Computed values

| formula | symmetry | system | functional | remark | result |
|---|---|---|---|---|---|
| amorphous indium zinc oxide with an atomic In:Zn ratio of 1:2 | - | In atom (bonded to 5 O; 2.75 Å from the defect) at interstitial H (charge +1; as a hydroxyl; nearest metals Zn at 2.3 Å, Zn at 2.5 Å, In at 2.7 Å, In at 2.7 Å and In at 2.7 Å) | HSE06 on r2SCAN geometries | such values missed their lab check, which had only other elements; a learned potential made the glass; the sign means little, as η is near 1 | ¹¹⁵In NQCC (C_Q) -175 MHz |
| SiH3CH3 on Si-terminated Mo3Si(110) with 5.9 I atoms per nm² preadsorbed | - | 1.35 nm² surface supercell | r2SCAN+rVV10//rev-vdW-DF2 | the same calculation in rev-vdW-DF2 missed its lab check on clean surfaces; it binds differently on the clean surface | change in adsorption energy relative to the clean surface (positive = weaker binding) 1.31 eV |
| amorphous La2Si2O7 network | - | reaction Si-O + H2 → Si-H + H-O of one molecule with one Si-O bond, pristine network, typical Si–O bond of 1.61 Å (attacked Si: 4 O, leaving O: 1 Si, 2 La at 95° and 139° to the bond) | r2SCAN+rVV10 | a learned potential made the glass | Bader atomic charge Q of the attacked silicon centre 3.21 e; q_Bader(leaving O) -1.54 e |
| Si diffusion within the Σ5 symmetric tilt grain boundary with (310) boundary plane and [001] tilt axis in fcc Rh | - | - | RPBE | the same calculation in r2SCAN missed its lab check | energy of substitutional Si above the most favourable Si configuration there 0.01 eV; energy of the Si_Rh–V_Rh pair relative to the most stable Si state there 1.11 eV; energy of the Si interstitial/interstitialcy relative to the lowest-energy Si configuration there 0.00 eV |
| monoclinic HfO2 | P21/c | Si on Hf's site next to W on Hf's site, net spin 1 μB at charge -1 and 2 μB at charge -2, in a metastable form at charge -1 | r2SCAN | may be a broken-symmetry spin state; such values missed their lab check | E(q = -1, R_eq of q = -2) − E(q = -1, R_eq of q = -1) 1.26 eV; Huang–Rhys factor S for relaxation in charge state -1 from the geometry of charge state -2 35; effective phonon energy at charge -1, -1/-2 configuration coordinate 31 meV; E(q = -2, R_eq of q = -1) − E(q = -2, R_eq of q = -2) 0.90 eV; Huang–Rhys factor S for relaxation in charge state -2 from the geometry of charge state -1 29; effective phonon energy at charge -2, -1/-2 configuration coordinate 24 meV |
| F-43m CdTe host with nitrogen incorporated at 1.56% of the tellurium lattice positions (2.3×10²⁰ cm⁻³) | - | periodically repeated neutral impurity, at the pure host's r2SCAN+rVV10 lattice constants, SOC not included | r2SCAN | not checked against measurements | doped-to-undoped band velocity ratio at the Fermi surface, corrected for supercell band folding 0.96; Fermi-surface spectral weight of the unfolded band 97 %; N contribution to the band at the Fermi level 1.2 %; host band weight on the substitution site before doping (at the Fermi surface) 1.3 % |
| bcc W Σ5 (210)[001] symmetrical tilt grain boundary containing F | - | substitutional at W site, 1.11 solute atoms/nm² | LAK + Landauer transport | the same calculation in r2SCAN missed its lab check on pure metals' clean boundaries; the functionals differ widely on the added resistance; may not be converged | additional specific resistance due to the solute -0.020 fΩ m²; resistance–area product (RA) 1.57 fΩ m²; mean probability of electron backscattering at the interface 54.0 %; Landauer G/A 0.3437 ×10¹⁵ S/m² |
| Ge(111):H (1 H per top Ge) | - | etch step (*Ge)SiH(OH)2 + HCl(g) → *GeH + SiHCl(OH)2(g) (HCl breaking the last Si-Ge back bond), 1.25 nm² supercell | HSE06-D3(BJ)//r2SCAN+rVV10 | its k-points omit Γ, so the gap may be too wide | calculated thin-slab bandgap (before the etch step, surface states included) 1.82 eV; E_HOMO − E_vac of the slab before reaction -5.21 eV; LUMO level of the slab before the etch step (E_vac = 0) -3.40 eV; calculated thin-slab band gap including surface states at the transition state 1.83 eV; calculated E_LUMO − E_HOMO of the reacted thin slab (surface states counted, any gas product removed) 1.82 eV; highest occupied energy level of the slab relative to vacuum after the reaction step and removal of any gaseous product -4.87 eV |
| BAs (F-43m) with C on 3.12% of the B sites (1.1×10²¹ cm⁻³) | - | periodic array of neutral dopants, at the undoped r2SCAN lattice, no spin-orbit coupling | r2SCAN | the same calculation in HSE06 missed its lab check | calculated bandgap shift upon doping, measured between the host-like band edges -0.052 eV |
| Sb_6 cluster on the clean GaAs(110) surface | - | unreacted with the surface | rev-vdW-DF2 | the same calculation in r2SCAN+rVV10 missed its lab check | energy change on going from the flat-lying to the heaped or upright form -0.41 eV |
| amorphous In-Ga-Zn oxide (In:Ga:Zn = 4:1:1) | - | Ga atom (bonded to 5 O; 3.61 Å from the defect) at an O vacancy (charge 0; the missing O was bonded to 3 In; nearest metals In at 1.7 Å, In at 2.1 Å, In at 2.5 Å, In at 3.1 Å and In at 3.1 Å) | r2SCAN | not checked against measurements; a learned potential made the glass; it may ionize in a larger cell; with the core hole its sign may differ | Ga 1s XPS binding energy shift (initial-state approximation) referenced to the mean of all Ga sites in the defect-free film -0.15 eV; defect-induced initial-state shift in the Ga 1s binding energy of the same atom 0.12 eV |
| Si(111):Cl (1 Cl on each outermost Si) | - | recoil ejection of Si from the surface, Si launched straight out along the surface normal, E_recoil = 14.1 eV, 4×Si-Si bonds, 2.83 Å under the highest atom, A = 1.15 nm², T = 0 K, one run | r2SCAN molecular dynamics | - | vertical rise Δz of Si at 49.03 fs 3.57 Å; vertical rise Δz of Si at 57.19 fs 4.02 Å; vertical rise Δz of Si at 67.77 fs 4.56 Å; vertical rise Δz of Si at 80.15 fs 5.09 Å; vertical rise Δz of Si at 92.57 fs 5.53 Å; vertical rise Δz of Si at 110.62 fs 6.05 Å |
| B-Nb2O5 | - | Sr dopant on a Nb site, chemical potentials referenced to the elemental phases | r2SCAN with HSE06 band edges | not checked against measurements | ΔH_f (E_F = E_VBM + E_g/2) 5.10 eV; favored charge state for the Fermi level at the gap center -3 e |
| amorphous InGaZnO_x (In/Ga/Zn molar ratio 1/3/6) | - | O atom (neighbours Zn at 1.90 Å (which has 4 O), Zn at 1.92 Å (4 O), Zn at 1.96 Å (4 O), Zn at 2.34 Å (4 O); 2.35 Å from the defect) at an O vacancy (charge 0; the missing O was bonded to 1 Ga and 3 Zn; nearest metals Zn at 1.5 Å, Ga at 1.6 Å, Zn at 2.0 Å, Zn at 2.7 Å and Zn at 3.5 Å) | r2SCAN with half a core hole | such values missed their lab check; a learned potential made the glass | ΔE_onset (O K-edge XAS, relative to the same atom without the defect) -0.21 eV; O K-edge NEXAFS centroid shift referenced to the same atom without the defect -0.31 eV |
| bixbyite In2O3 | Ia-3 | Cd on In's site, C2-symmetric In site, charge -1, no free-carrier scattering, 1e20 defects/cm³ | PBEsol (partly with r2SCAN force constants) + T-matrix and Boltzmann transport | the same calculation in r2SCAN missed its lab check on dopants that give free carriers; the defect's scattering is probably a little low | mean defect-induced phonon scattering rate at 0.5 THz 0.0050 ns⁻¹; mean defect-induced phonon scattering rate at 1 THz 0.084 ns⁻¹; mean defect-induced phonon scattering rate at 1.5 THz 0.52 ns⁻¹; mean defect-induced phonon scattering rate at 2 THz 2.8 ns⁻¹; mean defect-induced phonon scattering rate at 3 THz 21 ns⁻¹; mean defect-induced phonon scattering rate at 4 THz 22 ns⁻¹ |
| 2H-AlN | - | Fe dopant on an Al site, charge +1, spin 2, about C3v symmetry, nucleus: Al with 4 N at 1.87 to 1.90 Å, 3.14 Å from the atom with the most spin, mean of 6 alike | HSE06 | the isotropic part lacks core polarization | ²⁷Al Fermi contact coupling A_iso 4.13 MHz; ²⁷Al dipolar hyperfine coupling b (A_∥ = a_iso + 2b) 0.86 MHz |
| rutile TiO2 | P42/mnm | Co on Ti's site, charge +2, spin 3/2, about Cs symmetry, nucleus: Co with 6 O at 1.81 to 1.91 Å, part of the defect, 1.83 Å from the atom with the most spin | r2SCAN on HSE06 geometries | not checked against measurements; a lower, rearranged state exists | cobalt-59 electric quadrupole coupling constant eQV_zz/h 94.2 MHz |
| a parallel bilayer of GaSe-type AlSe on ZrS2 sliding from AbC AbbA to AbC BccB stacking | - | sites lettered from the bottom, anions in capitals, strained to a common lattice | optB86b-vdW | not checked against measurements; sensitive to the choice of valence shells | interlayer binding energy (in AbC AbbA stacking) 20.88 meV/Å²; per-cell sliding energy barrier out of AbC AbbA stacking 22.13 meV per unit cell; activation energy for interlayer sliding per unit area from AbC AbbA stacking 1.865 meV/Å^2; energy barrier to sliding out of AbC BccB stacking 6.23 meV per unit cell; peak interlayer shear stress (out of AbC AbbA stacking) 380 MPa |
| amorphous indium zinc oxide with an atomic In:Zn ratio of 2:1 | - | O atom (bonded to 3 In; 3.92 Å from the defect) at interstitial H (charge +1; as a hydroxyl; nearest metals In at 2.6 Å, In at 2.6 Å, In at 2.9 Å, In at 3.4 Å and In at 3.5 Å) | r2SCAN | such values missed their lab check; a learned potential made the glass | ¹⁷O quadrupolar coupling constant C_Q 4.27 MHz; η_Q 0.36 |
| Al3Hf | I4/mmm | jump of one host Hf atom into a neighboring Hf vacancy, 3.92 Å jump with fractional vector 0, -1, 0, D022 structure | PBEsol + a wind-force scattering model | the same calculation in r2SCAN missed its lab check; may depend on the cell's size; another atom leaves its site on the way; its sign is often wrong in transition metals | electromigration wind-force coefficient K, Z*_wind × ρ, with j parallel to the jump vector (negative = force in the direction of electron flow) -371 μΩ cm |
| bixbyite Y2O3 | - | Ge-Zr pair (Ge_Y–Zr_Y), charge +1, spin 1/2, on the Y site with 6 O at a mean 2.28 Å and the Y site with 6 O at a mean 2.28 Å, about C1 symmetry, nucleus: O with 1 Zr at 2.00 Å and 2 Y at 2.21 to 2.30 Å, 3.04 Å from the atom with the most spin | HSE06 | this charge is never the stable one | principal component of A(¹⁷O) with the smallest absolute value -23.8 MHz; intermediate-magnitude principal value of the ¹⁷O hyperfine tensor -24.0 MHz; largest-magnitude principal value of the ¹⁷O hyperfine tensor -41.4 MHz; core contribution to the ¹⁷O Fermi contact term 4.34 MHz |
| TaN | P-62m | interstitial He, another low site, He next to 1 Ta and 3 N, 1.57 Å from the nearest ideal Ta site | r2SCAN | - | lowest of the three local vibrational mode energies of He (host atoms fixed) 51 meV; energy quantum of the second-highest of the three localised helium vibrations with the host held fixed 121 meV; ħω_max of the three He modes (fixed host) 179 meV |
| Sn at the coincidence interface of Mo(110) with Ta-terminated WC-type TaN(0001) | - | substituting on the most open Mo site, one solute atom per 1.05 nm², matched at 15:14 surface cells, rotated by 0.4°, TaN strained by 1.4% and -0.7% | r2SCAN | not checked against measurements; an idealized interface, with no sites tried inside the TaN | ΔE_seg (bulk Mo substitutional reference, negative = exothermic segregation) -0.28 eV |
| amorphous gallium zinc oxide with an atomic Ga:Zn ratio of 2:1 | - | Ga atom (neighbours O at 1.87, 1.89 and 1.93 Å; nearest metal Ga at 2.98 Å; 3.31 Å from the defect) with the most spin in its sphere at an O vacancy holding one H (charge 0; as H on metal; the missing O was bonded to 2 Ga and 1 Zn; nearest metals Ga at 1.8 Å, Ga at 1.9 Å, Zn at 3.3 Å, Ga at 3.3 Å and Ga at 3.3 Å) | HSE06 on r2SCAN geometries | not checked against measurements; a learned potential made the glass; the structure isn't a minimum in HSE06; it may ionize in a larger cell; this method's Ga and In couplings were 30 to 70% too small in two measured radicals; the isotropic part lacks core polarization; this form is never the stable one in HSE06 | isotropic hyperfine coupling a_iso of gallium-69 3348 MHz; principal hyperfine parameter A_ii(⁶⁹Ga), smallest by absolute value 3280 MHz; ⁶⁹Ga hyperfine tensor eigenvalue of second-largest magnitude 3282 MHz; largest-magnitude principal value of the ⁶⁹Ga hyperfine tensor 3482 MHz |
| product complex of the gas-phase reaction Hf(CH3O)(MeCp)2(CH3) + HOSiH2OSiH2OH → Hf(OSiH2OSiH2OH)(MeCp)2(CH3) + CH3OH | - | singlet; path: proton relay through the neighboring OH; second reactant: a molecular model of a pair of neighbouring silanols; surface modeled: silica | ωB97M-V//ωB97X-D3(BJ) | not checked against measurements | ΔH(298 K) relative to separated reactants -72.1 kJ/mol |
| LaCl3(10-10) facet | - | reaction La* + 3 Cl* + NMe3(g) → La vacancy + LaCl3(NMe3)(g) at a top La atom (originally bonded to 8 Cl), surface unit cell of 1.96 nm² | RPBE//r2SCAN+rVV10 | not checked against measurements | overall reaction energy, normalized per atom removed 1.27 eV |
| one F atom on free-standing graphene with a divacancy rebuilt as three pentagons and three heptagons | - | - | transition-state theory on RPBE-D3(0) on r2SCAN+rVV10 geometries | not checked against measurements; bonds of the sheet break open; the atom probably desorbs more easily than it passes; rough, by a factor of ten or more; no tunnelling | log₁₀ of the rate in s⁻¹ of crossing the membrane's permeation barrier from the landing site (T = 25 °C) -70.7; log₁₀ of the rate in s⁻¹ of crossing the membrane's permeation barrier from the landing site (T = 400 °C) -24.4 |
| SiO2(101) (α-cristobalite, 4.9 single silanols/nm²) | - | band of the skeletal bend at O bonded to C and Hf (mixed with the skeletal bend at Hf bonded to two Cl and four O; one mode per cell) at the reacting site after the step O-HfCl3* + HCOOH → O-HfCl2(O2CH)* + HCl (earlier: HfCl4 binds at O-H and loses Cl as HCl), 1.6 nm² supercell | r2SCAN+rVV10 | such values missed their lab check in r2SCAN+rVV10; the product may have lower forms | ω_harm 834 cm⁻¹; harmonic wavenumber ν̃ of the deuterated analogue (D instead of H) 826 cm⁻¹ |
| reaction SiH2Cl2* → SiH2Cl* + Cl* on Si-terminated PtSi(011) (axes b < a < c) precovered with 6.3 Cl per nm² | - | 1.58 nm² surface supercell | r2SCAN+rVV10//rev-vdW-DF2 | the same calculation in rev-vdW-DF2 missed its lab check on clean surfaces' barriers; the surface itself rearranges; the barrier may be too high, as the path starts above the reactants' lowest state; the layer rearranges into a higher form than its reference, and a lower one may exist | activation barrier relative to the adsorbed reactant 2.38 eV |
| decomposition of surface-bound N2H4 to surface-bound NH2NH and H on Mo(110) with 7.1 coadsorbed CO per nm² | - | 1.12 nm² surface supercell | harmonic transition-state theory on r2SCAN+rVV10//rev-vdW-DF2 | the same calculation in rev-vdW-DF2 missed its lab check on clean surfaces' barriers; any barrier to entering the layer is left out | log10 of the reactive sticking probability at 300 °C, assuming no blocking by the layer 0.0 |
| beta-Ga2O3 | C2/m | Hg on Ga's site, charge 0, spin 1/2, on the Ga site with 6 O at a mean 2.00 Å, about C1 symmetry | PBEsol on HSE06 geometries | - | N↑ − N↓ summed over all Ga atoms 0.01 electrons; N↑ − N↓ summed over all Hg atoms 0.25 electrons; N↑ − N↓ summed over all O atoms 0.74 electrons |
| O dangling bond (backed by one Si) with F in place of the O near the interface of SiO2 on Si(110) | - | 5.8 Å into the a-SiO2 from interface 1 | HISS | one site in one model; shallow levels aren't counted | q for all E_F within the Si band gap 0.00 e |